First-principles data

According to PW91, NaLi2F3 (space group Immm) (remark: doubtful: it includes the strain energy of another functional's geometry) has an energy of mixing from LiF and NaF in the Fm-3m structure of 44.14 meV/atom.